DFT results

r²SCAN run on tetragonal SnS (tin(II) sulfide) [P4/nmm] (remark: doubtful: it relaxed to a cell whose proportions differ from the given one's by over 8%) finished: formation enthalpy = -0.45 eV atom⁻¹ [expt.: SnS (Pnma): formation enthalpy -0.5275 eV/atom (298 K)]
r²SCAN run on orthorhombic GaInCu4Zr10 [Cmmm] finished: formation enthalpy = -0.21 eV atom⁻¹
TASK run on rhombohedral SnCdRb2Cl6 [R-3], (10-10)-oriented surface, d_slab = 8.7 Å finished: calculated E_gap = 4.28 eV
PET-OMAD-S (machine-learned potential) run on monoclinic Al3Ga5As6Sb2 [Pm], neutral Vac_Ga center (site 2 of 5), 32-atom simulation cell, with respect to the elemental phases finished: formation enthalpy = 2.68 eV
r²SCAN run on SrSc2S3O [Cmc21] finished: electron band mass = 0.62 m_0
SOGGA11 run on orthorhombic CoNbP [Pnma] finished: density of states N(E) averaged over approximately EF ± 0.4 eV = 0.750 states/eV per atom
r²SCAN run on Zr2Nb3TaGe4 [Pm] finished: density of states N(E) averaged over approximately EF ± 0.4 eV = 0.347 states/eV per atom, energy relative to the composition-weighted average of Zr5TaGe4 and Nb5TaGe4 in their P4/m forms = -7.135 meV per atom
r2SCAN+rVV10 run on HfTiCu [P4/nmm], (110) surface, 6.5 Å film finished: specific surface energy = 2.34 J/m²